HISS gives a •N≡Ga3 dangling bond with an added F, near the interface of SiO$_{2}$ on polar-face GaN (in the GaN, 1.0 Å away from interface 2 with SiO$_{2}$, nitrogen face (000$\bar{1}$)) (remark: one site in one model; shallow levels aren't counted; a lower structure may be missing; the passivant doesn't stay bonded at the defect; the defect moves or rebonds away from this site) an equilibrium trap charge state with the Fermi level at E$_{v}$ of GaN of 0.00 e and a stable charge state at the CBM of GaN of -2 e.